Computed values

| formula | system | theory | remark | result |
|---|---|---|---|---|
| hydroxylated beta-Ga2O3 (010) surface with 5.8 terminal and 5.8 bridging OH groups per square nanometre | reaction OH* + EtSH → SEt* + H2O (surface group's replacement), 1.37 nm² cell | transition-state theory on RPBE//r2SCAN+rVV10 | not checked against measurements; the products lie above the transition state | log10 of the rate in s⁻¹ per unoccupied site for gas-phase reactant at 1 Torr crossing the barrier at 100 °C -7.5; log10 of the rate in s⁻¹ per unoccupied site for gas-phase reactant at 1 Torr crossing the barrier at 200 °C -5.8; log10 of the rate in s⁻¹ per unoccupied site for gas-phase reactant at 1 Torr crossing the barrier at 300 °C -4.7; log10 of the rate in s⁻¹ per unoccupied site for gas-phase reactant at 1 Torr crossing the barrier at 400 °C -3.9 |
| β-Si3N4(10-10) with 4.5 NH2 and 4.5 NH per nm² | etch step (*N)3Si(NH2) + HF(g) → (*N)2SiF(NH2) + *NH (HF breaking the Si-N back bond, with a neighbouring group of the surface as the proton's relay), 1.32 nm² cell | transition-state theory on rev-vdW-DF2//r2SCAN+rVV10 | r2SCAN+rVV10 missed its lab check on barriers | log10 of the forward rate per vacant site (s⁻¹) from the gas at a reactant partial pressure of 1 Torr and 250 °C -7.0; log10 of the forward rate per vacant site (s⁻¹) from the gas at a reactant partial pressure of 1 Torr and 600 °C -3.1; base-10 logarithm of the first-order rate constant in s⁻¹ for reaction of the adsorbed reactant at 25 °C -18.8; base-10 logarithm of the first-order rate constant in s⁻¹ for reaction of the adsorbed reactant at 250 °C -5.2; base-10 logarithm of the first-order rate constant in s⁻¹ for reaction of the adsorbed reactant at 600 °C 2.0 |
| single-silanol-terminated (101) surface of α-cristobalite SiO2 with a hydroxyl density of 4.9 nm⁻² | etch step (*O)SiF3 + SF4(g) → *OSF3 + SiF4(g) (SF4 breaking the last Si-O back bond; once the site has reacted with 2 HF), 1.63 nm² cell | transition-state theory on HSE06-D3(BJ)//r2SCAN+rVV10 with a ωB97M-V cluster correction | r2SCAN+rVV10 missed its lab check on barriers | log10 of the forward rate per vacant site (s⁻¹) from the gas at a reactant partial pressure of 1 Torr and 25 °C -12.0; log10 of the forward rate per vacant site (s⁻¹) from the gas at a reactant partial pressure of 1 Torr and 250 °C -7.5; log10 of the forward rate per vacant site (s⁻¹) from the gas at a reactant partial pressure of 1 Torr and 600 °C -4.8; base-10 logarithm of the first-order rate constant in s⁻¹ for reaction of the adsorbed reactant at 25 °C -7.9; base-10 logarithm of the first-order rate constant in s⁻¹ for reaction of the adsorbed reactant at 250 °C -0.3; base-10 logarithm of the first-order rate constant in s⁻¹ for reaction of the adsorbed reactant at 600 °C 3.8 |
| clean silicon (001) 2×1 surface with SB steps of the rebonded type | reaction Si2H6(g) → Si2H5* + H* (dissociative adsorption) at the two atoms of the upper terrace's last dimer (bare Si and bare Si), 4.73 nm² cell | transition-state theory on RPBE//r2SCAN+rVV10 | r2SCAN+rVV10 missed its lab check on barriers; the steps were kept buckled, though a level form with spins is lower in some methods | log10 of the rate in s⁻¹ per unoccupied site for gas-phase reactant at 1 Torr crossing the barrier at 400 °C -0.6; log10 of the rate in s⁻¹ per unoccupied site for gas-phase reactant at 1 Torr crossing the barrier at 600 °C 0.0; log10 of the rate in s⁻¹ per unoccupied site for gas-phase reactant at 1 Torr crossing the barrier at 800 °C 0.3; log10 of the rate in s⁻¹ per unoccupied site for gas-phase reactant at 1 Torr crossing the barrier at 1000 °C 0.6 |
| (001)-oriented silicon with a chemisorbed hydrogen adlayer (2×1 reconstruction) | reaction GaCH3(g) + H* → GaH(CH3)* (insertion in a surface bond) at a surface Ge atom next to Si, 2.36 nm² cell | transition-state theory on HSE06-D3(BJ)//r2SCAN+rVV10 with a ωB97M-V cluster correction | not checked against measurements | log10 of the gas-surface reaction rate per available site (s⁻¹) at a reactant partial pressure of 1 Torr and 400 °C -3.0; log10 of the gas-surface reaction rate per available site (s⁻¹) at a reactant partial pressure of 1 Torr and 600 °C -1.6; log10 of the gas-surface reaction rate per available site (s⁻¹) at a reactant partial pressure of 1 Torr and 800 °C -0.6; log10 of the gas-surface reaction rate per available site (s⁻¹) at a reactant partial pressure of 1 Torr and 1000 °C 0.0; log10 of the first-order rate constant in s⁻¹ for barrier crossing from the adsorbed state at 400 °C 3.4; log10 of the first-order rate constant in s⁻¹ for barrier crossing from the adsorbed state at 600 °C 5.4 |
| 4H-SiC (0001) surface with all dangling bonds capped by H | reaction Al(CH3)3(g) + H* → Al(CH3)2* + CH4(g) (exchange with a surface group; the two bonds swap partners) at a surface Si atom, 0.98 nm² cell | transition-state theory on ωB97M-V//r2SCAN+rVV10 with a CCSD(T) cluster correction | not checked against measurements | log10 of the rate in s⁻¹ per unoccupied site for gas-phase reactant at 1 Torr crossing the barrier at 1100 °C -5.5; log10 of the rate in s⁻¹ per unoccupied site for gas-phase reactant at 1 Torr crossing the barrier at 1350 °C -4.6; log10 of the rate in s⁻¹ per unoccupied site for gas-phase reactant at 1 Torr crossing the barrier at 1600 °C -3.9; log₁₀ of the first-order rate constant for reaction from the adsorbed state, in s⁻¹, at 1100 °C 4.3 |
| Si0.75Ge0.25(001) 2×1 surface with spectator H adatoms away from the reaction site | reaction SiHCl3(g) → SiHCl2* + Cl* (dissociative adsorption) at the two atoms of one dimer (bare Si and bare Si), 2.41 nm² cell | transition-state theory on rev-vdW-DF2//r2SCAN+rVV10 | r2SCAN+rVV10 missed its lab check on barriers; one random arrangement of the alloy | log10 of the rate in s⁻¹ per unoccupied site for gas-phase reactant at 1 Torr crossing the barrier at 400 °C 1.8; log10 of the rate in s⁻¹ per unoccupied site for gas-phase reactant at 1 Torr crossing the barrier at 600 °C 1.7; log10 of the rate in s⁻¹ per unoccupied site for gas-phase reactant at 1 Torr crossing the barrier at 800 °C 1.7; log10 of the rate in s⁻¹ per unoccupied site for gas-phase reactant at 1 Torr crossing the barrier at 1000 °C 1.7; log₁₀ of the first-order rate constant for reaction from the adsorbed state, in s⁻¹, at 400 °C 10.3; log₁₀ of the first-order rate constant for reaction from the adsorbed state, in s⁻¹, at 600 °C 10.6 |
| bare monoclinic HfO2(001) | etch step CCl4(g) → CCl3 (near the surface, with no covalent bond to it) + Cl (on 2 Hf), where the CCl3 is held as a cation (CCl4 breaking its C-Cl bond), 1.06 nm² cell | transition-state theory on rev-vdW-DF2//r2SCAN+rVV10 | not checked against measurements; the surface is metastable, as it has a lower form | base-10 logarithm of the forward rate per unoccupied site in s⁻¹, from the gas at 1 Torr, 25 °C 0.4; base-10 logarithm of the forward rate per unoccupied site in s⁻¹, from the gas at 1 Torr, 250 °C 1.0; base-10 logarithm of the forward rate per unoccupied site in s⁻¹, from the gas at 1 Torr, 600 °C 1.6; log10 of the first-order rate constant in s⁻¹ for reaction of the adsorbed reactant at 25 °C 3.9; log10 of the first-order rate constant in s⁻¹ for reaction of the adsorbed reactant at 250 °C 7.7; log10 of the first-order rate constant in s⁻¹ for reaction of the adsorbed reactant at 600 °C 9.7 |
| otherwise H-terminated Ge(110) | reaction SiH3CH3(g) → SiH3* + CH3* (dissociative adsorption) at two bonded surface atoms (bare Ge and bare Ge), 1.36 nm² cell | transition-state theory on HSE06-D3(BJ)//r2SCAN+rVV10 with a ωB97M-V cluster correction | r2SCAN+rVV10 missed its lab check on barriers | log10 of the rate in s⁻¹ per unoccupied site for gas-phase reactant at 1 Torr crossing the barrier at 300 °C -10.2; log10 of the rate in s⁻¹ per unoccupied site for gas-phase reactant at 1 Torr crossing the barrier at 400 °C -8.5; log10 of the rate in s⁻¹ per unoccupied site for gas-phase reactant at 1 Torr crossing the barrier at 500 °C -7.2; log₁₀ of the first-order rate constant for reaction from the adsorbed state, in s⁻¹, at 300 °C -3.6; log₁₀ of the first-order rate constant for reaction from the adsorbed state, in s⁻¹, at 400 °C -1.4; log₁₀ of the first-order rate constant for reaction from the adsorbed state, in s⁻¹, at 500 °C 0.3 |
| otherwise H-covered Si(001)-2×1, with one Sb atom in the nearest like top site that isn't bonded to the site | reaction SiH2Cl2(g) → SiH2Cl* + Cl* (dissociative adsorption) at the two atoms of one dimer (bare Si and bare Si), no H on Sb, 2.36 nm² cell | transition-state theory on HSE06-D3(BJ)//r2SCAN+rVV10 | r2SCAN+rVV10 missed its lab check on barriers | log10 of the rate in s⁻¹ per unoccupied site for gas-phase reactant at 1 Torr crossing the barrier at 600 °C 3.9; log10 of the rate in s⁻¹ per unoccupied site for gas-phase reactant at 1 Torr crossing the barrier at 800 °C 3.5; log10 of the rate in s⁻¹ per unoccupied site for gas-phase reactant at 1 Torr crossing the barrier at 1000 °C 3.2 |
| β-ZrF4(100) | ligand transfer F* + GeCl4 → Cl* + GeFCl3, which hands Cl to a top Zr atom (originally bonded to 6 F), 1.54 nm² cell | transition-state theory on ωB97M-V//r2SCAN+rVV10 | r2SCAN+rVV10 missed its lab check on barriers; the products lie above the transition state | base-10 logarithm of the forward rate per unoccupied site in s⁻¹, from the gas at 1 Torr, 150 °C -2.6; base-10 logarithm of the forward rate per unoccupied site in s⁻¹, from the gas at 1 Torr, 250 °C -2.1; base-10 logarithm of the forward rate per unoccupied site in s⁻¹, from the gas at 1 Torr, 350 °C -1.7; log10 of the first-order rate constant in s⁻¹ for reaction of the adsorbed reactant at 150 °C 2.7; log10 of the first-order rate constant in s⁻¹ for reaction of the adsorbed reactant at 250 °C 4.4; log10 of the first-order rate constant in s⁻¹ for reaction of the adsorbed reactant at 350 °C 5.5 |